Computed values

N_O substitutional defect in the TiN(001)/m-ZrO2(010)/TiN(001) heterostructure, within the monoclinic ZrO2 layer, d = 9.8 Å from the electrode's outermost plane, interface 1, 3 Zr neighbours, 9.2×10¹³ cm^-2 by DFT (r2SCAN) (remark: one site in one model; not checked against measurements) => formation energy at the metal gate Fermi level, chemical potentials from N2 and O2 molecules 3.04 eV
N on O's site in a stack of orthorhombic Hf0.5Zr0.5O2 between W(001) electrodes with 6.0 more O per nm², 9.1 Å from the electrode's outer plane at interface 2, in the orthorhombic Hf0.5Zr0.5O2, at a site bonded to 2 Hf + 1 Zr, 7.5×10¹³ per cm² by hybrid DFT (HSE06) (remark: one site in one model; not checked against measurements) => formation energy at the metal gate Fermi level, chemical potentials from N2 and O2 molecules 3.81 eV
oxygen vacancy in TiN(001)/amorphous HfO2/TiN(001) capacitor stack with 5.2 nm⁻² of additional oxygen, 2.1 Å from the outermost electrode layer at interface 2, site with 2 Hf + 1 Ti nearest neighbours, areal density 8.6×10¹³ cm⁻² by LAK (remark: one site in one model; includes another atom's leaving its site; includes a wider rearrangement of the stack; not checked against measurements) => defect formation energy for electrons exchanged with the electrode Fermi level, with respect to O2 molecules 4.89 eV, scavenging energy to move this site's O into the electrode (negative if favourable), on an inner site of the electrode's N, which is pushed towards the interface or into it 5.51 eV, ΔE for O transfer from this site to the nearest interface (negative = exothermic) 3.27 eV
N interstitial in a TaN(001)/amorphous Al2O3/TaN(001) stack containing 4.8 additional O per nm², in the outermost electrode plane at interface 1, 8.0×10¹³ cm⁻² by LAK (remark: one site in one model; not checked against measurements) => defect formation energy for electrons exchanged with the electrode Fermi level, with respect to N2 molecules 1.16 eV